crystal & symmetry & case & method & remark & result \\
\hline
N_O defect in a-In-Ga-Zn-O with a cation ratio of In:Ga:Zn = 2:3:1 & - & charge -1, as a nitride ion, with N bonded to Ga at 1.87 Å, Ga at 1.94 Å, Zn at 1.99 Å, In at 2.13 Å & DFT-r2SCAN & a learned potential made the glass & highest defect-mode frequency in the harmonic, fixed-host approximation 689 cm-1; Bader charge of that N -1.60 e \\
Co & Fm$\bar{3}$m & O–vacancy complex, FM state, O 5-fold coordinated to Co, vacancy formation energy included, O chemical potential from O$_2$(g) & r²SCAN on rescaled RPBE geometries & not checked against measurements; this functional tends to overestimate metals' moments & solution energy without ZPE correction 0.36 eV; solution energy including RPBE zero-point energy 0.38 eV \\
gaseous BMe2(PH3) & - & name: dimethyl(phosphine)boron & ωB97M-V without VV10//ωB97X-D3(BJ) & not checked against measurements & electronic contribution to the mean static polarizability 11.6 Å³ \\
Sc-substituted wurtzite GaN (16.7% cation-site substitution) & - & (0001)-oriented film at 0% biaxial strain, single Ga$_{40}$Sc$_8$N$_{48}$ special quasirandom structure & DFT-r2SCAN & not checked against measurements & unit-cell edge length a 3.242 Å; c 5.207 Å \\